Formula	Case	Theory	Remark	C_Q(⁶⁷Zn) [MHz]
amorphous-phase InGaZnO4	Zn atom (bonded to 4 O; 2.36 Å from the defect) at interstitial H (charge -1; as a hydroxyl; nearest metals Zn at 2.4 Å, Zn at 2.4 Å, Zn at 2.4 Å, Zn at 2.9 Å and Zn at 3.0 Å)	LAK on r2SCAN geometries	such values missed their lab check; a learned potential made the glass; metals trap two of the electrons, and in HSE06 such forms are almost never as stable as charge +1; includes a lasting rearrangement of the glass; the sign means little, as η is near 1	-20.2